Simulation summary

r2SCAN ΔSCF on r2SCAN+rVV10 geometries run on (0001)-oriented AlN with three-quarters of a monolayer of fluorine atoms, referenced to the topmost aluminum layer, surface Al atom (bonded to 3 N, and to Br of the adsorbate; 1.8 Å below the adsorbate-free surface's top heavy atom) beside intact adsorbed HBr, coverage 1.00 × 10¹⁴ cm⁻² (remark: its lab check passed, but had no case like this; the slab has an unscreened polarization field; at best metastable, as a reacted form is lower; a bond of the surface opens) finished: relaxation contribution to the Al 2p3/2 chemical shift with respect to the substrate peak = 0.08 eV